Computed values

## precursor complex in the gas-phase ligand metathesis of RuF5 with Al(C2H5)3 giving Ru(C2H5)F4 and Al(C2H5)2F, quartet
ωB97X-D3(BJ) results
separation of the aluminum and fluorine atoms between which the reaction forms a bond: 1.82 Å
Mayer bond order of the new Al–F bond made by the reaction: 0.60

## amorphous InGaZnO4 generated with a cooling rate of 270 K/ps, O atom (neighbours Ga at 1.85 Å (which has 4 O), Ga at 1.95 Å (5 O), Zn at 2.10 Å (4 O), In at 2.24 Å (5 O); 2.92 Å from the defect) at an O vacancy (charge +2; the missing O was bonded to 2 In and 1 Ga; nearest metals In at 2.6 Å, In at 2.6 Å, Zn at 2.8 Å, In at 2.9 Å and Ga at 3.1 Å), 1 eV broadening, energy scale calibrated to ZnO's measured peak
LAK with a full core hole on r²SCAN geometries results
remark: not checked against measurements; a learned potential made the glass
maximum cross-section σ_max of the 1st of 3 O K-edge absorption peaks: 1.47 Mb
σ_abs at O K-edge peak 2 of 3: 0.57 Mb
σ_peak (O K-edge XAS, peak 3 of 3): 0.47 Mb

## gas-phase dissociative electron attachment e⁻ + SiCpF3 → SiCpF2⁻ + F
B2GP-PLYP-D3(BJ)//ωB97X-D3(BJ) results
remark: not checked against measurements
thermochemical threshold at 0 K: 4.73 eV

## an extra Y atom in silicon-rich hydrogenated amorphous silicon nitride (SiN:H) with 13% H, charge +3, Fermi level at mid-gap, mean over cells' lowest sites
r²SCAN+rVV10 on r²SCAN geometries results
remark: not checked against measurements; the glass is a bond-switching model
solution energy relative to bulk Y: 0.96 eV
solution energy relative to an isolated Y atom: -3.37 eV

## amorphous indium gallium zinc oxide with an atomic ratio of In:Ga:Zn = 2:1:3, Zn atom (bonded to 4 O at 1.88 to 2.11 Å), defect-free, quenched sample 4
HSE06 on r²SCAN geometries results
remark: such values missed their lab check; a learned potential made the glass
⁶⁷Zn quadrupole coupling constant (C_Q): -29.3 MHz

## the reactant complex of the gas-phase addition Nb((CH3)3CN)(N(CH3)2)3 + N2H4 → Nb((CH3)3CNH)(N(CH3)2)3(NH2NH), singlet
ωB97X-D3(BJ) results
r(H–N) of the scissile bond: 1.01 Å
bond order (Mayer) of the H–N bond broken on going from reactants to products: 0.94
separation of the niobium and nitrogen atoms between which the reaction forms a bond: 2.46 Å
Mayer bond order of the new Nb–N bond made by the reaction: 0.35
separation of the hydrogen and nitrogen atoms between which the reaction forms a bond: 2.86 Å
Mayer bond order of the new H–N bond made by the reaction: 0.00

## GaF3(01-12) at its fivefold site, reaction Ga* + 3 F* + N2H4(g) → Ga vacancy + GaF3(N2H4)(g) at a top Ga atom (originally bonded to 5 F), 2.01 nm² cell
ωB97M-V//r²SCAN+rVV10 results
remark: not checked against measurements
total reaction energy per atom removed: 2.84 eV

## Nb_Al in NiAl(110) (Al/Ni-terminated, site depth 2.1 Å)
rev-vdW-DF2 results
remark: this method missed its lab check on pure metals
formation energy of substitutional Nb on the Al site (referenced to the elemental solids): 1.17 eV
segregation energy E_seg with respect to the same type of site at a depth of 4.2 Å (negative if this site is favoured): -0.33 eV

## clean (10-10)-oriented AlN surface, surface N atom (bonded to 3 Al, and to Zr of the adsorbate; 0.2 Å above the adsorbate-free surface's top heavy atom) beside reacted ZrCp(NMe2)3 (split into C9H17N2Zr (on Al and N) and C2H6N (on Al)), coverage 0.59 per nm²
r²SCAN+rVV10 results
remark: other products may be lower
N-Al bond length (min): 1.88 Å
longest N-Al bond distance: 1.96 Å
distance from surface N to the bonded Zr atom of the adsorbate: 2.30 Å

## aqueous conversion of [Hf(C6H4O2)2(H2O)3] (pentagonal bipyramidal, singlet, ligand bound by 4 phenolic O) to [Hf(C6H4O2)(C6H5O2)(OH)(H2O)2] (pentagonal bipyramidal, singlet, ligand bound by 3 phenolic O and 1 phenolic OH, protonated at coordinated phenolic O), balanced by liquid water; ligand, in any protonation state: catecholate
ωB97M-V/SMD//B3LYP-D4 with 12 explicit outer waters and a learned potential's vibrations results
remark: not checked against measurements; unsure by about 10 kJ/mol
standard free energy change ΔG° at 25 °C: 25.0 kJ/mol

## β-Si3N4 (P63/m), P on Si's site next to interstitial O, net spin 0 μB at charge +1 and 1 μB at charge 0, in a metastable form at charge +1
HISS + one-dimensional multiphonon theory with HSE06 coupling results
remark: it has rearranged away from the named sites; a lower electronic state was found; the pair isn't bound at some charges; the carrier changes its orbital on the way; one vibration describes it poorly; such values missed their lab check badly, and real capture can be far faster
direct multiphonon hole capture cross-section at 300 K, charge state 0: 6.2e-24 cm²

## alpha-quartz SiO2 (P3221), P on Si's site next to S on O's site, charge 0, spin 1/2, about C1 symmetry, nucleus: S with 1 Si at 2.06 Å and 1 P at 2.23 Å, part of the defect, 2.23 Å from the atom with the most spin
DD-PBE0 on HSE06 geometries results
remark: this charge is never the stable one
e²Qq/h of ³³S: 24.8 MHz
spin density integrated over the atom's Voronoi cell: 0.354 electrons